CsAgO in I4/mmm, started as I4/m
functional: DFT (PBEsol)
formation energy from the elements: -0.82 eV atom⁻¹